First-principles data

compound & symmetry & method & result \\
\hline
Au$_2$KRbSe$_2$ & Amm2, #38 & r²SCAN & highest phonon frequency at q = 0 for the cell used in the calculation 230.2 cm-1 \\
chalcopyrite MgSiSb$_2$ & - & AM05 & highest phonon frequency at q = 0 for the cell used in the calculation 335.5 cm-1 \\
luzonite-type In$_{0.25}$Ga$_{0.75}$P & - & PBEsol & highest phonon frequency at q = 0 for the cell used in the calculation 356.8 cm-1; InP–GaP mixing energy (F$\bar{4}$3m endmembers as reference) 20.84 meV/atom \\
In$_2$AlGaAs$_2$PSb & Pm, #6 & r²SCAN & highest phonon frequency at q = 0 for the cell used in the calculation 387.0 cm-1; GaAl$_3$As$_2$PSb–GaIn$_3$As$_2$PSb mixing energy (Pm endmembers as reference) -5.36 meV/atom \\
ordered ScAl$_{0.75}$Ga$_{0.25}$ & Cm, #8 & PET-OMat-S (machine-learned potential) & highest phonon frequency at q = 0 for the cell used in the calculation 332.1 cm-1 \\
ScCoMnGe2 & F222 & MACE-MPA-0 (machine-learned potential) & highest phonon frequency at q = 0 for the cell used in the calculation 298.4 cm-1 \\
ordered Al$_{0.75}$In$_{0.25}$Se$_2$ & Cm, #8 & PET-OMat-S+D3(BJ) (machine-learned potential) & highest phonon frequency at q = 0 for the cell used in the calculation 352.6 cm-1 \\
scheelite LuNbO4 & I41/a & PET-OMAD-S (machine-learned potential) & highest phonon frequency at q = 0 for the cell used in the calculation 756.6 cm-1 \\
BiLi$_2$Na & Immm, #71 & SevenNet-0 (machine-learned potential) & highest phonon frequency at q = 0 for the cell used in the calculation 264.2 cm-1 \\
Fr2LuAgI5Br & I4mm & PET-MAD-S 1.6 (machine-learned potential) & highest phonon frequency at q = 0 for the cell used in the calculation 157.6 cm-1; Fr$_2$LuAgBr$_6$–Fr$_2$LuAgI$_6$ mixing energy (Fm$\bar{3}$m endmembers as reference) 3.767 meV/atom \\
Ga$_4$ReMn$_3$Si$_4$ & I4mm, #107 & r²SCAN & highest phonon frequency at q = 0 for the cell used in the calculation 463.2 cm-1; ReGaSi–MnGaSi mixing energy (P4/nmm endmembers as reference) 19.63 meV/atom \\
GaAt$_3$ & C2/m, #12 & rVV10 & highest phonon frequency at q = 0 for the cell used in the calculation 152.2 cm-1 \\
SnLi$_2$GeSe$_4$ & Cm, #8 & HSE06 & highest phonon frequency at q = 0 for the cell used in the calculation 338.5 cm-1 \\
Al$_2$Ga$_2$Ba$_2$Se$_7$S & Cm, #8 & r²SCAN & highest phonon frequency at q = 0 for the cell used in the calculation 434.8 cm-1; BaGaAlS$_4$–BaGaAlSe$_4$ mixing energy (P4/nbm endmembers as reference) 2.309 meV/atom \\
AlSeCl & P$\bar{1}$, #2 & HSE06+D3 & highest phonon frequency at q = 0 for the cell used in the calculation 566.1 cm-1 \\
Au$_2$SrBa$_4$S$_4$O$_4$ & Immm, #71 & PBEsol & highest phonon frequency at q = 0 for the cell used in the calculation 482.0 cm-1 \\